Relaxed structures from a DFT study of an O vacancy near the interface of Al2O3 on Ga-terminated GaAs(001)

They can include metastable forms and reference structures, such as a clean host or a free molecule. Learned potentials proposed many of the starting structures, and made any amorphous part.

A periodic cell (Al112As96Ga112H4O189, charge -2), relaxed in HSE06:
513
Lattice="11.3358 11.3358 0 -11.3358 11.3358 0 -0.0466 0.1965 31.2178" pbc="T T T"
Ga 4.677 6.525 0.046
O 1.782 4.086 0.231
Ga -2.668 8.685 0.154
Ga 8.634 8.69 0.208
Ga -8.783 8.812 0.246
Ga 2.589 8.781 0.247
O 1.768 15.454 0.224
Ga 0.136 11.233 0.303
Ga -11.174 11.287 0.345
Ga 8.171 14.078 0.268
Ga 5.796 16.822 0.34
Ga -6.067 11.803 0.507
Ga 5.246 11.804 0.488
Ga 2.967 2.983 1.022
Ga 2.852 14.244 0.969
As -1.696 15.629 1.323
As -1.509 4.284 1.395
As 6.991 7.255 1.38
As 1.276 7.118 1.489
As -4.272 7.258 1.489
As 1.23 18.481 1.474
As -1.445 10.047 1.733
As -7.251 10.052 1.714
As 4.092 10.059 1.712
As 9.917 10.079 1.737
As -4.38 12.892 1.816
As -9.936 12.715 1.904
As 1.301 12.696 1.902
As 6.961 12.788 1.874
As -6.768 15.818 1.852
As 4.359 15.772 1.971
Ga -2.95 17.144 2.841
Ga -2.87 5.732 2.919
Ga 5.682 8.601 2.95
Ga -0.206 14.363 2.904
Ga -0.081 2.964 3
Ga 2.817 5.739 2.96
Ga -0.04 8.51 3.037
Ga -5.735 8.613 3.001
Ga 2.67 17.192 3.031
Ga -2.908 11.441 3.115
Ga -0.058 19.868 3.062
Ga 8.466 11.374 3.198
Ga -8.556 11.353 3.312
Ga 2.761 11.366 3.274
Ga -5.72 14.28 3.334
Ga 5.697 14.291 3.332
As 1.355 4.364 4.444
As 4.182 7.236 4.414
As 1.292 15.687 4.419
As -1.514 18.456 4.44
As -1.481 1.568 4.507
As -1.488 7.119 4.451
As -7.178 7.226 4.461
As -4.328 9.989 4.496
As 7 9.974 4.538
As -1.504 12.918 4.475
As -4.221 15.764 4.528
As -4.203 4.427 4.57
As 1.315 9.922 4.568
As 4.191 12.845 4.615
As 1.317 21.254 4.588
As -7.139 12.805 4.665
Ga 2.73 2.945 5.936
Ga -0.05 5.743 5.894
Ga -5.749 5.804 5.889
Ga 5.594 5.806 5.85
Ga 8.446 8.542 5.903
Ga -2.898 8.552 5.884
Ga 2.805 8.566 5.934
Ga -0.092 11.448 5.874
Ga 11.26 11.434 5.913
Ga -2.879 14.313 5.941
Ga 2.711 14.298 5.91
Ga -0.081 17.1 5.888
Ga -2.853 2.952 5.975
Ga -8.551 8.578 5.98
Ga -5.704 11.391 5.999
Ga 5.629 11.417 5.979
As 4.194 4.374 7.31
As 1.359 7.165 7.342
As 7.002 7.17 7.349
As -1.487 10.005 7.304
As 9.85 10 7.324
As 1.329 12.838 7.338
As 4.179 15.703 7.314
As 1.337 1.499 7.364
As -1.446 4.355 7.381
As -4.329 7.179 7.352
As -7.14 9.988 7.402
As 4.187 10.004 7.372
As -4.287 12.866 7.358
As 7.041 12.868 7.369
As -1.456 15.688 7.37
As 1.349 18.489 7.357
Ga 2.789 5.765 8.749
Ga -0.057 8.609 8.744
Ga -2.874 11.425 8.741
Ga -5.743 14.28 8.744
Ga -0.069 2.91 8.787
Ga -2.905 5.753 8.765
Ga -5.724 8.584 8.803
Ga 5.612 8.595 8.777
Ga -8.567 11.422 8.783
Ga 2.762 11.426 8.764
Ga 8.46 11.422 8.751
Ga -0.073 14.251 8.772
Ga 5.589 14.282 8.754
Ga -2.91 17.086 8.76
Ga 2.784 17.102 8.762
Ga -0.059 19.94 8.761
As 1.371 4.34 10.15
As -1.492 7.195 10.167
As 4.177 7.195 10.201
As -4.285 10.025 10.173
As 1.357 10.008 10.214
As 7.044 10.023 10.172
As -7.138 12.847 10.18
As -1.478 12.818 10.205
As 4.19 12.844 10.176
As 9.854 12.818 10.213
As -4.322 15.672 10.205
As 1.367 15.669 10.151
As 7.012 15.677 10.208
As -1.497 18.523 10.171
As 4.177 18.52 10.218
As 1.359 21.339 10.226
Ga -0.041 5.772 11.535
Ga -0.043 17.104 11.537
Ga 2.753 2.919 11.568
Ga -5.726 5.788 11.62
Ga 5.609 5.793 11.606
Ga -2.896 8.609 11.604
Ga 8.436 8.607 11.602
Ga -5.697 11.431 11.585
Ga -0.048 11.433 11.644
Ga 5.635 11.43 11.583
Ga 11.289 11.431 11.649
Ga -2.932 14.205 11.617
Ga 8.401 14.206 11.621
Ga 2.75 14.252 11.569
Ga 2.773 8.595 11.664
Ga 2.773 19.928 11.675
As -1.44 4.318 12.92
As -1.441 15.652 12.921
As 4.148 4.353 12.953
As 1.328 7.13 13.045
As -4.348 7.259 13.047
As 6.985 7.256 13.043
As -7.079 10.04 13.038
As 4.253 10.04 13.035
As 4.145 15.683 12.958
As 1.326 18.462 13.049
As 1.379 1.534 13.055
As -1.456 9.979 13.052
As -4.342 12.802 13.103
As 6.99 12.8 13.103
As 1.377 12.868 13.056
As -1.458 21.312 13.051
Ga -2.846 5.763 14.244
Ga -2.847 17.099 14.244
Ga -0.059 2.986 14.436
Ga 2.78 5.711 14.447
Ga -8.45 11.497 14.44
Ga 2.884 11.495 14.439
Ga -5.849 14.29 14.403
Ga -0.061 14.322 14.438
Ga 5.484 14.285 14.406
Ga 2.777 17.043 14.45
Ga -0.026 8.588 14.493
Ga -2.9 11.321 14.492
Ga 8.436 11.319 14.49
Ga -0.029 19.922 14.495
Ga -5.787 8.62 14.588
Ga 5.549 8.619 14.584
As -4.348 4.448 15.583
As -4.348 15.785 15.585
As -1.495 7.048 15.831
As -9.753 9.958 15.786
As 1.584 9.957 15.786
As -1.465 12.831 15.805
As 9.873 12.829 15.802
As -1.497 18.384 15.834
As 4.004 7.213 15.893
As 4.001 18.547 15.893
As 1.363 4.315 15.959
As -7.222 12.99 15.997
As 4.112 12.987 15.998
As 1.358 15.651 15.962
As -4.248 9.959 16.085
As 7.089 9.956 16.083
Ga -3.117 14.233 16.902
Ga 8.219 14.229 16.895
Ga -5.72 5.832 17.044
Ga 5.617 5.833 17.047
Ga -11.108 11.528 16.981
Ga 0.226 11.527 16.977
Ga -5.521 11.74 17.23
Ga 5.816 11.736 17.225
Ga 0.165 5.976 17.33
Ga -3.135 8.026 17.345
Ga 0.162 17.314 17.336
Ga -3.133 19.361 17.352
Ga 2.381 2.725 17.615
Ga 2.377 14.06 17.614
Ga 2.647 8.586 17.697
Ga 2.642 19.925 17.698
O 0.905 7.679 17.915
O -4.342 13.119 17.899
O 6.996 13.115 17.895
O 0.902 19.018 17.92
O -4.675 7.167 17.959
O 6.663 7.166 17.966
H -6.317 16.103 18.045
H 5.018 16.101 18.044
O -10.042 12.571 18.194
O 1.292 12.569 18.191
O -0.163 10.406 18.434
O -0.162 21.744 18.438
O -2.626 3.684 18.464
O -2.63 15.026 18.47
O -7.026 8.392 18.652
O 4.314 8.39 18.655
O -6.538 11.228 18.697
O 4.804 11.222 18.694
Al -0.234 8.701 18.812
Al -0.235 20.039 18.823
O -0.079 5.074 18.927
O -1.912 8.01 18.861
O -0.085 16.417 18.934
O -1.913 19.349 18.87
O 2.826 3.884 19.017
O 2.821 15.222 19.012
O -9.009 9.984 19.223
O 2.327 9.982 19.222
Al -5.525 7.616 19.548
Al -3.79 13.775 19.51
Al 7.549 13.773 19.504
Al 5.814 7.612 19.556
Al -10.212 11.29 19.561
Al 1.122 11.289 19.556
Al -1.306 3.872 19.688
Al -1.311 15.212 19.696
Al -7.305 9.748 19.798
Al 4.029 9.747 19.798
Al 1.381 4.749 20.134
Al -6.124 12.121 20.115
Al 5.217 12.12 20.109
O -4.95 15.116 20.093
O 6.387 15.116 20.083
Al -6.952 15.382 20.097
Al 4.381 15.384 20.085
Al 1.376 16.088 20.139
O 4.92 6.051 20.233
O 4.917 17.391 20.228
O -2.2 2.302 20.317
O 1.889 6.59 20.295
O -4.415 12.09 20.325
O 6.926 12.088 20.324
O -2.203 13.64 20.32
O 1.881 17.929 20.303
O 0.342 3.166 20.358
O -3.996 6.906 20.402
O -5.265 9.304 20.442
O 0.339 14.505 20.358
O -3.993 18.239 20.413
O 6.077 9.302 20.451
Al -2.458 7.688 20.579
O -0.022 8.59 20.586
Al -2.456 19.025 20.591
O -0.021 19.928 20.597
O -6.982 13.563 20.696
O 4.354 13.564 20.683
Al -4.108 5.197 20.814
O -0.437 11.279 20.779
O 10.902 11.278 20.784
Al -4.106 16.53 20.833
O -2.296 4.911 20.861
O -2.294 16.245 20.876
O -9.476 12.221 21.007
O 1.856 12.221 21.001
Al 3.47 6.687 21.058
O -2.601 9.368 21.102
O 8.74 9.369 21.117
Al 3.467 18.026 21.055
O -7.494 8.439 21.167
O 3.848 8.437 21.167
Al -4.007 10.5 21.211
Al 7.335 10.502 21.215
O -7.054 11.016 21.187
O 4.281 11.018 21.179
O 3.087 4.65 21.294
O 3.087 15.987 21.286
Al 0.575 7.068 21.41
Al -1.599 12.457 21.362
Al 9.742 12.458 21.361
Al 0.569 18.405 21.425
O 0.298 5.293 21.644
Al -0.935 9.795 21.584
Al -0.929 21.133 21.6
Al 0.902 2.206 21.678
Al 0.897 13.54 21.674
O 0.3 16.627 21.658
Al -7.944 12.518 21.829
Al 3.391 12.521 21.815
O -1.452 7.135 22.045
O -1.448 18.472 22.056
O -2.773 11.572 22.227
O 8.57 11.578 22.232
Al -6.311 9.264 22.258
Al 5.039 9.257 22.255
Al -1.349 5.26 22.391
Al -1.348 16.598 22.409
O -4.575 5.206 22.53
O -4.576 16.539 22.549
O -0.566 1.847 22.623
O -0.569 13.18 22.624
O 2.168 2.736 22.827
O -4.864 10.321 22.844
O 6.479 10.323 22.848
O 2.166 14.071 22.818
O 3.549 6.556 22.924
O 3.548 17.89 22.923
O 1.053 7.675 23.013
O -5.295 7.869 23.043
O 6.051 7.866 23.047
Al 2.991 15.811 23.043
O 1.051 19.016 23.027
Al 2.993 4.477 23.052
O -2.316 3.851 23.311
Al -5.944 6.183 23.338
Al 5.392 6.183 23.349
O -0.584 9.679 23.31
O 6.674 13.449 23.27
O -4.662 13.457 23.29
O -2.316 15.193 23.329
O -0.578 21.023 23.328
O 3.993 12.188 23.447
O -7.344 12.185 23.462
Al 7.229 15.132 23.518
O -7.612 9.401 23.604
O 3.74 9.402 23.596
Al -4.105 15.14 23.558
O -6.698 15.714 23.642
O 4.641 15.715 23.625
Al -0.691 7.612 23.817
Al 2.645 7.928 23.8
Al -3.673 11.677 23.763
Al 7.666 11.677 23.764
Al -0.688 18.953 23.843
Al 2.645 19.254 23.808
Al -1.494 2.458 24.003
O -0.703 5.818 24.017
Al -1.496 13.794 24.008
O -0.702 17.159 24.035
Al -4.198 8.853 24.102
Al 7.149 8.852 24.106
O -9.845 12.011 24.277
O 1.496 12.011 24.268
Al -5.996 12.944 24.297
Al 5.338 12.949 24.28
Al 3.087 10.893 24.441
Al 0.387 10.653 24.452
Al -8.253 10.892 24.46
Al 0.384 21.989 24.486
Al 1.54 2.565 24.62
O 2.031 4.435 24.567
O -3.084 10.179 24.564
O 8.253 10.186 24.577
Al 1.536 13.908 24.615
O 2.039 15.766 24.559
O -2.566 7.802 24.677
O -2.559 19.147 24.693
O -2.564 12.713 24.828
O 8.767 12.726 24.838
O -0.176 3.085 24.954
O 1.769 9.66 24.967
O -0.177 14.425 24.956
O 1.771 21.014 25.018
O -6.027 6.285 25.088
O 5.291 6.291 25.094
O -4.908 11.817 25.21
O 6.428 11.833 25.207
O 6.824 15.549 25.165
O -4.51 15.566 25.203
Al -0.461 4.805 25.397
Al -6.312 15.789 25.437
Al 5.018 15.789 25.419
Al -0.478 16.142 25.418
O 2.322 7.177 25.471
Al -1.851 9.37 25.5
O -6.658 13.978 25.528
O 4.675 13.981 25.513
O 2.322 18.512 25.476
Al -1.853 20.711 25.524
O -0.321 8.154 25.553
O -5.221 8.951 25.633
O 6.118 8.957 25.628
O -0.311 19.513 25.573
O -0.701 10.743 25.812
O -0.724 22.107 25.834
O -7.343 11.394 25.931
O 3.991 11.4 25.914
Al 2.25 5.455 26.03
Al 2.241 16.786 26.023
Al 1.318 8.458 26.206
Al 1.333 19.792 26.24
O -1.941 5.131 26.322
O -1.946 16.48 26.345
O 2.025 2.289 26.374
Al -5.477 7.329 26.355
Al 5.862 7.332 26.353
Al -5.687 10.52 26.388
Al 5.662 10.535 26.367
Al -3.529 12.459 26.42
Al 7.805 12.479 26.423
O 2.017 13.627 26.37
Al -2.369 7.088 26.504
Al -2.385 18.427 26.532
Al -7.633 13.057 26.614
Al 3.694 13.061 26.594
O 3.758 16.198 26.636
Al -3.724 4.567 26.729
O 3.758 4.859 26.653
O 0.626 5.229 26.732
O 0.63 16.557 26.733
O -3.992 6.501 26.826
Al -3.74 15.902 26.813
O -4.005 17.844 26.831
O -3.421 14.09 27.023
O 7.921 14.111 27.033
O -2.45 8.892 27.088
O -2.46 20.244 27.11
Al -0.786 11.069 27.54
O -6.72 7.235 27.592
O 4.627 7.236 27.598
Al 10.538 11.083 27.565
O -4.648 11.462 27.604
O 6.703 11.484 27.6
O 2.071 9.036 27.706
O -2.245 11.988 27.731
Al 0.861 2.298 27.78
O -6.533 9.833 27.845
O 4.817 9.86 27.817
O 9.087 12.033 27.795
Al 0.841 13.632 27.775
O -5.305 15.835 27.835
O 6.034 15.862 27.784
O 2.074 20.345 27.76
O -0.666 3.163 27.99
O -1.384 6.907 27.991
O -10.644 11.893 28.028
O 0.699 11.884 28.012
O -0.688 14.483 27.993
O -1.4 18.255 28.016
Al -0.934 5.167 28.1
Al -0.993 16.5 28.123
O -6.998 12.989 28.228
O 4.342 13.009 28.206
Al 4.514 5.52 28.275
Al 3.721 8.559 28.306
Al 4.484 16.874 28.257
Al -2.325 2.642 28.422
Al -7.608 8.528 28.397
Al -2.349 13.949 28.422
O -0.325 9.686 28.507
O -0.332 21.033 28.518
O -2.736 4.511 28.713
O -2.773 15.847 28.69
Al -1.68 8.539 28.767
Al -6.545 11.289 28.798
Al 4.799 11.31 28.778
Al -1.689 19.887 28.801
Al -9.927 10.345 28.937
Al 1.42 10.346 28.925
O 2.971 16.755 29.049
O 1.879 2.857 29.098
O 2.974 5.469 29.061
O 1.852 14.186 29.103
Al -3.67 11.423 29.217
Al 7.684 11.447 29.224
Al -4.41 4.843 29.283
O -8.342 11.289 29.294
O 3.005 11.308 29.278
Al -4.48 16.057 29.441
Al 3.123 13.067 29.523
O 0.086 5.327 29.589
Al -8.212 13.05 29.552
O 0.052 16.663 29.594
O -5.697 5.988 29.739
O -2.924 9.805 29.695
O 8.422 9.854 29.726
Al 1.719 4.59 29.785
O 5.586 5.876 29.799
O -3.078 13.084 29.814
Al 1.682 15.935 29.771
O 8.283 13.183 29.873
O 3.498 8.564 29.981
O -7.838 8.491 30.071
O -5.353 11.396 30.088
O 5.992 11.452 30.071
H -0.527 0.993 30.417
H -0.553 12.254 30.367
O -1.553 7.71 30.464
O -1.556 19.08 30.489
O 1.19 10.118 30.702
O 1.167 21.482 30.717
O 6.922 15.565 30.921
O 3.933 13.318 31.039
Ga -0.464 6.261 31.149
O -7.395 13.285 31.057
Ga -3.666 14.484 31.194
Ga -0.557 17.565 31.168
